Simulation summary

According to r2SCAN+rVV10, Al-Si-O glass (cation ratio Al:Si = 73:27) (remark: a learned potential made the glass) has a mass density ρm of 2.92 g/cm3. According to HSE06, As on Ga's site in amorphous Ga2O3 (mean over sites) (remark: this method missed its lab check; a learned potential made the glass) has a vertical transition level (-1 → 0) relative to the valence band maximum of 2.65 eV and an energy separation from the vertical -1 → 0 level up to the conduction band edge of 1.11 eV.